Simulation summary

[LAK on r2SCAN geometries] a-InGaZnO4 cooled at a rate of 270 × 10¹² K/s, O atom (bonded to 3 In and 1 Ga; to 2 In and 1 Ga without the defect; 2.53 Å from the defect) at an O vacancy holding one H (charge -1; as H on metal; the missing O was bonded to 1 In, 1 Ga and 2 Zn; nearest metals Zn at 1.7 Å, Zn at 1.8 Å, Ga at 1.8 Å, In at 2.6 Å and Zn at 3.3 Å) (remark: such values missed their lab check; a learned potential made the glass; it may ionize in a larger cell; metals trap two of the electrons, and in HSE06 such forms are almost never as stable as charge +1): NQCC C_Q for ¹⁷O = 3.61 MHz